DFT results

Q: What does r²SCAN shifted to the HSE06 gap give for CuAcAsH (space group P3m1, #156)?
A: The calculated absorption threshold measured from the band-gap energy is 0.78 eV, the lowest photon energy with direct absorption coefficient α_dir ≥ 10 μm⁻¹ is 2.16 eV, the coefficient of direct absorption for 589 nm light is 5.5 per μm and the photovoltaic efficiency limit of a 0.5 μm film from direct optical transitions is 12.1 %.